Computed values

NbSbO4 (Pnna) / r2SCAN shifted to the HSE06 gap / photon energy at which the direct absorption coefficient reaches 1 μm⁻¹: 3.81 eV / theoretical absorption edge offset above E_g: 0.25 eV / photon energy at which the direct absorption coefficient reaches 10 μm⁻¹: 4.05 eV / coefficient of direct absorption for 589 nm light: 0.00 per μm / ideal solar cell efficiency η (thickness L = 0.5 μm, direct absorption): 0.3 %
ZrCr2Al4 (I4/mmm) / r²SCAN / average Bader volume of Zr: 16.6 Å^3 / average Bader volume of Cr: 15.1 Å^3 / average Bader volume of Al: 16.0 Å^3
orthorhombic Cr1 H5 Na2 (No. 62) / r²SCAN / electron effective mass along b: 2.0 m0 / electron m* (∥ a): 2.4 m0 / m_e*[001]: 4.2 m0
hexagonal CrN (chromium mononitride) (No. 194) / r2SCAN shifted to the HSE06 gap / RI at 589 nm (polarization ⊥ c): 3.82 / refractive index n_c at 589 nm: 4.92; vs lab value: CrN (Fm-3m): refractive index = 2.466 (film, at 564 nm); CrN (carlsbergite, Fm-3m): refractive index = 2.439 (film, at 800 nm, spectroscopic ellipsometry)
orthorhombic In4 Ni1 Rh1 Sr2 (No. 38) / r²SCAN / average Bader volume of Sr: 19.8 Å^3 / average Bader volume of Ni: 19.3 Å^3 / average Bader volume of Rh: 24.6 Å^3 / average Bader volume of In: 26.8 Å^3
trigonal Ag2 Cl9 K3 Pd1 (No. 164) / r2SCAN+rVV10 / interband contribution to ε_2 at 3 eV: 0.87 / interband contribution to ε_2 at 5 eV: 0.48
tetragonal Hf2 Nb1 Te2 (No. 139) / r2SCAN+rVV10 / interband contribution to ε_2 at 0.5 eV: 15 / interband contribution to ε_2 at 0.75 eV: 18 / interband contribution to ε_2 at 1 eV: 18 / interband contribution to ε_2 at 1.25 eV: 8.2 / interband contribution to ε_2 at 1.5 eV: 6.1 / interband contribution to ε_2 at 2 eV: 11
trigonal Ba3 Mg1 O9 Sb2 (No. 164) / r²SCAN / formation energy from the elements: -2.53 eV/atom
triclinic Ru₃(CO)₆Cl₆·8H₂O (No. 2) / r2SCAN+rVV10 / average Bader volume of Ru: 13.4 Å^3 / average Bader volume of H: 2.1 Å^3 / average Bader volume of C: 9.4 Å^3 / average Bader volume of O: 17.4 Å^3 / average Bader volume of Cl: 29.9 Å^3
rhombohedral Ba1 C4 O12 Zn3 (No. 155) / r²SCAN / n(O 2p) per atom summed over filled states: 4.9 / VBM-referenced center of mass of the occupied O 2p partial DOS: -3.74 eV
orthorhombic Ga2 Ni1 Tm1 (No. 63) / r²SCAN / compression modulus: 109 GPa
monoclinic K₂ZnI₄ (potassium tetraiodozincate) (No. 4) / r2SCAN+rVV10 / average Bader volume of K: 23.0 Å^3 / average Bader volume of Zn: 15.2 Å^3 / average Bader volume of I: 54.3 Å^3
orthorhombic ordered Rb₀.₅Li₀.₅AcS₂ (No. 63) / r2SCAN+rVV10 / absolute value of the nuclear quadrupole coupling constant of lithium: 0.039 MHz / highest-frequency Li NQR line: 0.020 MHz / main component V_zz of the EFG tensor at Ac: 7.33 ×10²¹ V/m² / EFG asymmetry parameter η at the Ac site: 0.34
Ti2CuAl3 (R-3m) / r²SCAN / abs. cross section per particle volume (small sphere in water, 400–700 nm): 17 μm²/μm³ / abs. cross section per particle volume (small sphere in water, 700–1350 nm): 5.3 μm²/μm³
rhombohedral Cr2 Ni3 O24 P6 V1 (No. 146) / r2SCAN+U / average volume per atom: 11.5 Å³/atom
CaLaGa2 (P4/mmm) / r²SCAN / ρλ product along the least favorable axis: 16.4 ×10⁻¹⁶ Ω m²
orthorhombic Ga9 La3 Rh2 (No. 71) / r²SCAN / mean Bader charge on lanthanum atoms: 1.40 e / mean Bader charge on rhodium atoms: -0.85 e / mean Bader charge on gallium atoms: -0.28 e
orthorhombic Ag3 Mg1 Sn2 (No. 63) / r²SCAN / free-carrier plasma energy without interband screening: 5.48 eV / minimum unscreened plasma energy over polarizations: 5.03 eV / position of the lowest plasmon resonance: 10.60 eV / LSPR quality factor −ε′/ε″ (λ = 633 nm): 0.98 / percentage of solar radiation absorbed by an opaque slab: 24 % / daylight transmittance of a 10 nm film: 19 %
rhombohedral La3 Pt2 Rh7 (No. 166) / r²SCAN / DOS at the Fermi level: 0.70 per eV per atom
monoclinic Mn3 Ni3 O16 Te2 (No. 8) / r2SCAN+U / magnetization M: 0.38 μB per atom
Mg2Rh4In2B (I4/mmm) / r²SCAN / interband contribution to ε_2 at 3 eV: 10 / interband contribution to ε_2 at 5 eV: 8.1
CaLa3N4 (Pm-3m) / r²SCAN / free-carrier plasma energy without interband screening: 3.36 eV / position of the lowest plasmon resonance: 11.73 eV / percentage of solar radiation absorbed by an opaque slab: 71 % / daylight transmittance of a 10 nm film: 70 % / average imaginary part of the interband relative permittivity (800–2500 nm): 1.8
rhombohedral Pu1 Ru2 Yb1 (No. 166) / r²SCAN / average imaginary part of the interband relative permittivity (800–2500 nm): 37
orthorhombic VO₂ (vanadium dioxide) (No. 62) / r2SCAN+U / formation energy relative to the convex hull: 75 meV/atom / crystallographic density D_x: 4.17 g/cm3; vs lab value: VO2 (P21/c): density = 4.654 g/cm³